tetragonal Hf3ZnAl2 (P4/mmm); r²SCAN; orbital-resolved DOS at EF for Hf 5d (eV⁻¹ per Hf atom): 1.25; orbital-resolved DOS at EF for Zn 3d (eV⁻¹ per Zn atom): 0.028; orbital-resolved DOS at EF for Al 3p (eV⁻¹ per Al atom): 0.27
monoclinic KBiP4O12 (P21/c); r²SCAN; stiffness matrix element C11: 89.0 GPa; stiffness matrix element C12: 46.4 GPa; stiffness matrix element C13: 33.6 GPa; stiffness matrix element C22: 95.3 GPa; stiffness matrix element C23: 48.3 GPa; stiffness matrix element C33: 92.3 GPa
cubic ScCoSb (F-43m), 121Sb Mössbauer spectroscopy; r²SCAN; isomer shift at Sb nuclei (InSb standard): 2.46 mm/s; Sb quadrupole interaction eQV_zz: 0.52 mm/s; Vzz(Sb): -1.20 ×10²¹ V/m²; EFG asymmetry (Sb): 0.00
orthorhombic Y6Mn2In (Immm); r²SCAN; E_f: -0.2 eV/atom